First-principles data

- orthorhombic GeSe (Pnnm): r2SCAN+rVV10 G 19 GPa, Young modulus 47 GPa
- rhombohedral Ca3Zn4ON4 (R-3m): DFT-r2SCAN G 88 GPa, Young modulus 216 GPa
- rhombohedral Li2MgB4 (R-3m): DFT-r2SCAN G 43 GPa, Young modulus 102 GPa
- trigonal LiHf4TiCo5Sb4Te2 (P3m1): DFT-r2SCAN G 51 GPa, Young modulus 129 GPa
- monoclinic RbTiO(NO3)3 (P21): r2SCAN+rVV10 G 10 GPa, Young modulus 24 GPa
- ZnGa5O8 (F-43m): DFT-r2SCAN G 71 GPa, Young modulus 189 GPa
- monoclinic Ca2Zr3O8 (C2/m): DFT-r2SCAN G 52 GPa, Young modulus 136 GPa
- cubic Cs4HfSe4 (P-43n): r2SCAN+rVV10 G 5 GPa, Young modulus 14 GPa